| crystal | case | theory | remark | reaction energy per molecule relative to the uncoated surface and gas-phase molecules (negative = favorable) [eV] | work function of the bare surface [eV] |
|---|---|---|---|---|---|
| clean copper (100) surface | ordered monolayer of the phosphonic acid C18H39O3P (R-PO(OH)2 → RPO3H* + ½ H2, R = octadecyl), 3.94 molecules per nm², 1 per cell | r²SCAN+rVV10 on rev-vdW-DF2 geometries | not checked against measurements | -3.41 | 4.70 |